ωB97M-V/SMD//B3LYP-D4 predicts that intermediate 2 for water attack cleaving the Si–O bond of Si(OH)2F–OSiH3, a cluster model of SiO2, in aqueous solution (2 further explicit waters, in pure water, associative path; at this point: adduct) has a Si–O(leaving group) Wiberg bond index of 0.48, a central Si atomic charge (IAO) of 1.91 e and a partial charge on the leaving oxygen from intrinsic atomic orbital analysis of -0.97 e.
PBEsol gives S in place of Al at the NiAl(110)/AlN(000-1) (wurtzite, N-terminated) coincidence interface (one solute atom per 0.93 nm², matched at 8:11 surface cells, rotated by 12.4°, AlN strained by 3.7% and -2.7%) (remark: not checked against measurements; an idealized interface, with no sites tried inside the AlN) a minimum segregation energy over all sites, relative to a substitutional site in bulk NiAl (negative if bound) of -1.77 eV.
PBEsol on HSE06 geometries predicts that the Mg_Si–Hf_Si center in quartz (silicon dioxide) in P3221 (charge -1, spin 1/2, about C1 symmetry, nucleus: Si with 4 O at 1.58 to 1.64 Å, 3.32 Å from the atom with the most spin) (remark: HSE06, which gave the structure, may spread the hole too far) has a N↑ − N↓ in the atom's Voronoi cell of 0.004 electrons.
r2SCAN predicts that Si diffusion along the coherent interface of W(001) with TiN(001) (matched at 1:1 surface cells, rotated by 0°, TiN strained by 5.9% and 5.9%) (remark: this method missed its lab check; an idealized interface) has an energy difference between substitutional Si and the most stable state of Si there of 0.00 eV and a relative stability of the Si_W–V_W pair (energy above the most stable Si state there) of 3.09 eV.
HSE06 predicts that the Mg_Si–B_Si center in 4H-carborundum (on the quasi-cubic site of Si and the quasi-cubic site of Si, net spin 3 μB at charge 0 and 2 μB at charge -1, in a metastable form at charge -1) (remark: the spin is unsure; such energies were too low in their lab check) has a vertical emission energy for radiative capture of an electron by the defect in charge state 0 of 2.16 eV, an optical ionization energy (vertical) for electron detrapping from charge -1 of 2.75 eV, a vertical emission energy for radiative capture of a hole by the defect in charge state -1 of 0.39 eV and a vertical photoionization energy for hole emission from charge state 0 of 0.98 eV.
B3LYP-D4/C-PCM gives aqueous Ge–H oxidation of germanium, modeled as a GeH(GeH3)2-H cluster, with Br2 as the oxidant (3 further explicit waters, etchant at 1 mol/L, one-step oxidation) (remark: this method missed its lab check; rough, as its top isn't a saddle; ωB97M-V's barriers for Ge and SiGe are far above those from measured etch rates) a free-energy increase ΔG at 25 °C between the two states identified by ωB97M-V as setting the barrier of 40.8 kJ/mol.
HSE06 predicts that N on O's site next to Sc on Hf's site in monoclinic HfO2 in P21/c (charge +1, spin 1/2, on the O site with 3 Hf at a mean 2.08 Å, about C1 symmetry, nucleus: N with 1 O at 1.39 Å, 1 Sc at 2.13 Å and 1 Hf at 2.22 Å, part of the defect and with the most spin) has an isotropic hyperfine parameter A_iso of ¹⁴N of 33.1 MHz, an axial part b of the ¹⁴N hyperfine interaction (A∥ = a_iso + 2b) of 40.5 MHz, a quadrupolar coupling constant C_Q for nitrogen-14 of -7.33 MHz, an EFG asymmetry (V_xx − V_yy)/V_zz of 0.49, a N↑ − N↓ in the atom's Voronoi cell of 0.792 electrons and an integrated s spin density inside the atomic PAW sphere of 0.022 electrons.
PBEsol on r2SCAN+rVV10 geometries gives a substrate-free ZrO2 film with a thickness of 4 cation layers, cut parallel to the (011) plane of the polar Pca21 crystal (polar axis c, with 3 H2O taken up on each face and 1 × (H⁺ taken off on the positive face and H⁺ added on the negative face) per 38 Å² cell) (remark: not checked against measurements; some molecules are loosely bound and turn easily; sensitive to the arrangement of H) a vacuum level offset ΔE_vac (positive polar face minus negative polar face) of -0.75 eV.